When antifluorite Na$_2$Te(110) on a half-Heusler VFeSb(110) substrate is calculated with r²SCAN+rVV10, the work of separation is 1.00 J/m², the shortest distance across is 2.59 Å and the interface dipole is -1.63 eV.
When a Hf$_5$Ga$_3$/BAs(001) Schottky contact is calculated with DFT-r2SCAN, the interface energy is 0.59 J/m².